{"formula": "Sc4Au4Sn3Ge", "sg": "P-43m", "xc": "DFT-PBEsol", "lattice thermal conductivity (κxx + κyy + κzz)/3 at 300 K [W/mK]": 9.722, "average lattice thermal conductivity of the isotopically pure crystal at 300 K [W/mK]": 9.780}
{"formula": "Na4H2O2BrCl", "sg": "Pm", "xc": "DFT-PBEsol", "isotropic shear modulus μ (Hill approximation) [GPa]": 10.48, "modulus of elasticity (Hill average) [GPa]": 27.80, "highest phonon frequency at q = 0 for the cell used in the calculation [cm^-1]": 3623, "alloy formation enthalpy from the P21/m parent compounds Na2HOCl and Na2HOBr [meV per atom]": 2.735, "Poisson's ratio (Hill)": 0.326, "longitudinal acoustic velocity (polycrystalline average) [km s⁻¹]": 4.003}
{"formula": "TaNi", "sg": "Cmcm", "xc": "DFT-HSE06", "formation energy from the elements [eV/atom]": -0.13}
{"formula": "CaZn2SSe2", "sg": "I-4m2", "xc": "DFT-PBEsol", "calculated lowest direct bandgap [eV]": 1.723}
{"formula": "HfW2O8", "sg": "P-3m1", "case": "-1.6% biaxial strain in the (0001) plane", "xc": "HSE06+D3", "volume [Å3/atom]": 16.6}
{"formula": "InGa6Sb7", "sg": "I-4m2", "xc": "DFT-r2SCAN", "remark": "doubtful: the gap is so narrow that the bands may be inverted", "electron effective mass m* [m₀]": 0.02}
{"formula": "HfV2N", "sg": "P4/nmm", "case": "constrained to the HfTa2N lattice", "xc": "PBEsol+DMFT", "maximum PM-phase persistent d-shell moment [Bohr magnetons]": 1.343, "instantaneous d-shell moment (maximum over sites) [Bohr magnetons]": 2.329, "m*/m_band": 2.211}
{"formula": "LaYRuPd", "sg": "F-43m", "xc": "SCAN", "DOS near EF (about ±0.2 eV) [states/eV per atom]": 0.523, "mean magnitude of the group velocity on the Fermi surface [10⁵ m/s]": 4.151}
{"formula": "Zn2Ge2P2SbAs", "sg": "P1", "case": "(001) biaxial strain, ε∥ = +2.4%, ε⊥ = 0", "xc": "DFT-PBEsol", "strain-induced change in total energy [meV per atom]": 11.89, "mean biaxial stress (tension positive) [GPa]": 3.381}
{"formula": "AlB3As4", "sg": "R3m", "case": "P = 8 GPa", "xc": "DFT-r2SCAN", "lowest zone-centre optic mode frequency (negative when imaginary) [cm^-1]": 70.25}
{"formula": "AgCuZnGeS4", "sg": "I-4", "xc": "DFT (LDA)", "remark": "without LO-TO splitting", "highest optical phonon frequency at Γ [cm^-1]": 369}
{"formula": "MnPt5Fe2", "sg": "I4/mmm", "xc": "BEEF-vdW", "remark": "not the ground state", "volume [Å3/atom]": 15.0}
{"formula": "Re2CoSn3", "sg": "Cmmm", "xc": "WC", "DOS near EF (about ±0.2 eV) [states/eV per atom]": 0.856}
{"formula": "CaGeN", "sg": "P4/nmm", "case": "+1% [001] uniaxial strain", "xc": "DFT-HSE06", "lowest zone-centre optic mode frequency (negative when imaginary) [cm^-1]": 130.0}
{"formula": "LiCa2AgBr6", "sg": "R3", "case": "+4.5% [1-100] uniaxial strain", "xc": "PBEsol+D3", "strain-induced change in total energy [meV per atom]": 2.988, "uniaxial stress (tension positive) [GPa]": 0.778}
{"formula": "SrMg2P2", "sg": "P-3m1", "xc": "B3LYP", "calculated bandgap [eV]": 2.69}
{"formula": "Hf2FeCoAl8", "sg": "I4/mmm", "xc": "DFT-r2SCAN", "lowest zone-centre optic mode frequency (negative when imaginary) [cm^-1]": 114.8}
{"formula": "PtAl", "sg": "P2/m", "xc": "DFT-PBEsol", "remark": "doubtful: it relaxed to a cell whose proportions differ from the given one's by over 8%", "DOS near EF (about ±0.4 eV) [states/eV per atom]": 0.345, "highest phonon frequency at q = 0 for the cell used in the calculation [cm^-1]": 306.0}
{"formula": "AlB2-type HfB2", "sg": "P6/mmm", "case": "+3% uniaxial strain along [11-20], other dimensions held", "xc": "TM", "DOS near EF (about ±0.2 eV) [states/eV per atom]": 0.099, "strain-induced change in total energy [meV per atom]": 16.30, "uniaxial stress (tension positive) [GPa]": 17.46}
{"formula": "InTeS", "sg": "Cmcm", "case": "P = 4.5 GPa", "xc": "DFT-HSE06", "volume [Å3/atom]": 24.4}
{"formula": "LiGaSnS4", "sg": "I-4", "xc": "mBEEF", "volume [Å3/atom]": 24.0}
{"formula": "TaW3", "sg": "Immm", "xc": "PET-OMAD-S (machine-learned potential)", "formation energy from the elements [eV/atom]": -0.07}
{"formula": "half-Heusler ScNiBi", "sg": "F-43m", "xc": "DFT-PBEsol", "calculated lowest direct bandgap [eV]": 1.039}
{"formula": "Ta2W2Cu", "sg": "I4/mmm", "xc": "DFT-PBEsol", "remark": "without LO-TO splitting", "highest optical phonon frequency at Γ [cm^-1]": 204}